Computed values

Task: estimate the SevenNet-l3i5 (machine-learned potential) result for ZrAgGa2 in P4/mmm, tetragonal (remark: without LO-TO splitting).
Answer: top zone-centre optical mode 186 cm^-1

Task: estimate the DFT (PBEsol) result for Cu2Ga3 in P-3m1, trigonal (+1.5% uniaxial strain along [0001]) (remark: without LO-TO splitting).
Answer: top zone-centre optical mode 214 cm^-1